Simulation summary

At the LAK on r2SCAN geometries level, heavily phosphorus-doped Si3Ge (P-4m2, doping concentration 3.8 × 10²⁰ cm⁻³, 1.04% of the Si sublattice) (ordered alloy, periodic array of neutral dopants, site beside 4 Si, at the undoped r2SCAN lattice, site symmetry -42m, no spin-orbit coupling) (remark: not checked against measurements; another form is close in energy, and other methods may prefer it) shows a number of conduction electrons per impurity atom of 1. At the LAK on r2SCAN geometries level, cubic SrTiO3 (Pm-3m) with Sb on 6.25% of the Ti sites (1.0×10²¹ cm⁻³) (periodic array of neutral dopants, at the undoped r2SCAN lattice, no spin-orbit coupling) (remark: not checked against measurements; forms that distort the whole host were lower) shows a number of conduction electrons per impurity atom of 1. At the LAK on r2SCAN geometries level, R3m InGaZnO4 with 2.78% of the O atoms replaced by I (1.4×10²¹ cm⁻³) (crystal with Ga and Zn in separate layers, periodic array of neutral dopants, site beside 1 Ga and 3 Zn, at the undoped r2SCAN lattice, no spin-orbit coupling) (remark: not checked against measurements) shows a number of conduction electrons per impurity atom of 1. At the HSE06 on r2SCAN geometries level, GaSb (F-43m) with a substitutional tellurium concentration of 1.1×10²¹ cm⁻³ (6.25% of the antimony sublattice) (periodic array of neutral dopants, at the undoped r2SCAN+rVV10 lattice, no spin-orbit coupling) (remark: not checked against measurements) shows a number of conduction electrons per impurity atom of 1 and a theoretical intrinsic band gap of the host material of 0.838 eV. According to HSE06 on r2SCAN geometries, MgZnO2 (Pmc21) with In on 12.5% of the Mg sites (2.6×10²¹ cm⁻³) (ordered alloy, periodic array of neutral dopants, at the undoped r2SCAN lattice, no spin-orbit coupling) (remark: not checked against measurements) has a number of conduction electrons per impurity atom of 1 and a theoretical intrinsic band gap of the host material of 3.845 eV. At the DFT (r2SCAN) level, InP (F-43m) with Zr on 3.12% of the In sites (6.1×10²⁰ cm⁻³) (periodic array of neutral dopants, at the undoped r2SCAN+rVV10 lattice, site symmetry -42m, no spin-orbit coupling) (remark: not checked against measurements; another form is close in energy, and other methods may prefer it; one dopant per cell can't show mixed charge states; dopant states pin the Fermi level, so the carrier count is an estimate) shows a number of conduction electrons per impurity atom of 0.02. According to r2SCAN on r2SCAN+rVV10 geometries, HfS2 (P-3m1) with Cl replacing 2.08% of the S atoms, i.e. 6.2×10²⁰ Cl atoms per cm³ (bulk layered crystal, periodic array of neutral dopants, at the undoped r2SCAN+rVV10 lattice, no spin-orbit coupling) (remark: not checked against measurements) has a number of conduction electrons per impurity atom of 1. At the HSE06 on r2SCAN geometries level, ZnSe (F-43m) with a substitutional iodine concentration of 1.4×10²¹ cm⁻³ (6.25% of the selenium sublattice) (periodic array of neutral dopants, at the undoped r2SCAN lattice, no spin-orbit coupling) (remark: not checked against measurements) shows a number of conduction electrons per impurity atom of 1 and a theoretical intrinsic band gap of the host material of 2.377 eV. At the TASK on r2SCAN geometries level, InAlP2 (P-4m2) with Te on 6.25% of the P sites (1.4×10²¹ cm⁻³) (ordered alloy, periodic array of neutral dopants, at the undoped r2SCAN lattice, no spin-orbit coupling) (remark: not checked against measurements) shows a number of conduction electrons per impurity atom of 1. At the DFT (r2SCAN) level, B-doped ZnO (P63mc, 1.39% of Zn sites substituted, 5.9×10²⁰ cm⁻³) (periodic array of neutral dopants, at the undoped r2SCAN lattice, no spin-orbit coupling) (remark: not checked against measurements) shows a number of conduction electrons per impurity atom of 1. At the LAK on r2SCAN geometries level, InAlP2:Si (P-4m2, [Si] = 6.8×10²⁰ cm⁻³, 6.25% of In sites) (ordered alloy, periodic array of neutral dopants, at the undoped r2SCAN lattice, no spin-orbit coupling) (remark: not checked against measurements) shows a number of conduction electrons per impurity atom of 1. According to LAK on r2SCAN geometries, hexagonal wurtzite-phase CdSe, space group P6₃mc (No. 186), with In on 6.25% of the Cd sites (1.1×10^21 cm^-3) (periodic array of neutral dopants, at the undoped r2SCAN+rVV10 lattice, no spin-orbit coupling) (remark: not checked against measurements) has a number of conduction electrons per impurity atom of 1. At the DFT (r2SCAN) level, aluminum-doped cubic-phase ZnS (F-43m) (Al on 1.56% of Zn sites, 4.0×10²⁰ Al atoms per cm³) (periodic array of neutral dopants, at the undoped r2SCAN lattice, no spin-orbit coupling) (remark: not checked against measurements) shows a number of conduction electrons per impurity atom of 1. At the TASK on r2SCAN geometries level, GaP (F-43m) with a substitutional silicon concentration of 1.5×10²¹ cm⁻³ (6.25% of the gallium sublattice) (periodic array of neutral dopants, at the undoped r2SCAN lattice, no spin-orbit coupling) (remark: not checked against measurements) shows a number of conduction electrons per impurity atom of 1. According to LAK on r2SCAN geometries, GaAlAs2:S (P-4m2, [S] = 6.8×10²⁰ cm⁻³, 3.12% of As sites) (ordered alloy, periodic array of neutral dopants, at the undoped r2SCAN lattice, no spin-orbit coupling) (remark: not checked against measurements) has a number of conduction electrons per impurity atom of 1. At the LAK on r2SCAN geometries level, yttrium-doped cubic-phase SrTiO3 (Pm-3m) (Y on 3.7% of Sr sites, 6.2×10²⁰ Y atoms per cm³) (periodic array of neutral dopants, at the undoped r2SCAN lattice, no spin-orbit coupling) (remark: not checked against measurements; forms that distort the whole host were lower) shows a number of conduction electrons per impurity atom of 1. At the LAK on r2SCAN geometries level, titanium-doped Zn2SnO4 (P4122) (Ti on 3.12% of Zn sites, 7.7 × 10²⁰ Ti atoms per cm³) (periodic array of neutral dopants, site beside 6 O, at the undoped r2SCAN lattice, no spin-orbit coupling) (remark: not checked against measurements; one dopant per cell can't show mixed charge states) shows a number of conduction electrons per impurity atom of 1. At the LAK on r2SCAN geometries level, orthorhombic Pmc2₁ MgZnO2 with Nb at 1.3×10²¹ cm⁻³ on 6.25% of Mg sites (ordered alloy, periodic array of neutral dopants, at the undoped r2SCAN lattice, no spin-orbit coupling) (remark: not checked against measurements; one dopant per cell can't show mixed charge states) shows a number of conduction electrons per impurity atom of 1. According to LAK on r2SCAN geometries, Zn2SnO4 (P4122):In_Zn 12.5%, 3.1×10²¹ cm⁻³ (periodic array of neutral dopants, site beside 4 O, at the undoped r2SCAN lattice, site symmetry 2, no spin-orbit coupling) (remark: not checked against measurements; another form is close in energy, and other methods may prefer it) has a number of conduction electrons per impurity atom of 1. According to TASK on r2SCAN geometries, α-Ga2O3 (R-3c) with Ge on 6.25% of the Ga sites (2.6×10²¹ cm⁻³) (periodic array of neutral dopants, at the undoped r2SCAN lattice, no spin-orbit coupling) (remark: not checked against measurements) has a number of conduction electrons per impurity atom of 1. According to TASK on r2SCAN geometries, bulk BP (F-43m) in which 1.56% of the boron sites are occupied by carbon (impurity density 6.7×10²⁰ cm⁻³) (periodic array of neutral dopants, at the undoped r2SCAN lattice, no spin-orbit coupling) (remark: not checked against measurements) has a number of conduction electrons per impurity atom of 1. According to LAK on r2SCAN geometries, GaSb (F-43m) with Sn on 3.12% of the Ga sites (5.5×10²⁰ cm⁻³) (periodic array of neutral dopants, at the undoped r2SCAN+rVV10 lattice, no spin-orbit coupling) (remark: not checked against measurements) has a number of conduction electrons per impurity atom of 1.